DFT-PBEsol gives the (001) surface of Sc5TiIn6 (Immm) (6.6 Å film) a WF of 3.82 eV.

vdW-DF2 predicts that Zn₄S₃Se (R3m) has a theoretical largest energy gap near the Fermi level of 1.734 eV and a theoretical energy separation between the highest filled and lowest empty states of 1.734 eV.

DFT-r2SCAN gives a (1 1 0) slab of WAlO₄ (C2/m) (14.5 Å thin film) a γ_surf of 1.63 J/m^2.

r²SCAN+D3(BJ) gives a Se-for-O substitution (Se_O) (site 3 of 3) in Ba₂WO₃F₄ (Cc) (1-in-12 replacement) a substitution energy of 5.16 eV.